DFT results

At the Boltzmann equation in r²SCAN, with Sb's mass set to 180.9 level, DySbO4 in P-1 (temperature: 300, mass of: Sb, mass: 180.9) shows a relative coherence contribution to the lattice thermal conductivity at 300 K (BTE, r2SCAN, one element's mass changed) of 6.21 %, a relative weight of four-phonon processes in the scattering of heat-conducting phonons at 300 K after changing the mass of one atomic species (r2SCAN Boltzmann transport) of 5.6 %, a Λ$_{50}$ at 300 K (phonon BTE, r2SCAN, mass of one element changed) of 43.1 nm, a BTE-calculated LTC along the a axis at 300 K using r2SCAN with one element assigned a different mass of 6.46 W/m-K, a r2SCAN lattice thermal conductivity κ$_{lat}$ in the b direction at 300 K from the Boltzmann transport equation with one element's mass altered of 6.09 W/m-K and a lattice thermal conductivity along the c axis at 300 K (BTE, r2SCAN, one element's mass modified) of 4.15 W/m-K.
At the r²SCAN+U level, kotoite-type manganese orthoborate shows a lowest optical phonon frequency ω$_{opt}$(Γ) of 106 cm^-1.
At the r²SCAN's bands fitted to HSE06's (with spin-orbit coupling) level, orthorhombic cadmium stannate shows a HSE06 band gap of the underlying bands, including spin–orbit coupling of 2.05 eV.
According to the Bethe-Salpeter equation for an X-ray absorption spectrum (on r²SCAN's bands), Mg4ZnO5 in C2/m (remark: at one of O's 3 sites) has a X-ray absorption cross section at the first maximum of the oxygen K edge from the Bethe–Salpeter equation of 2.07 Mb.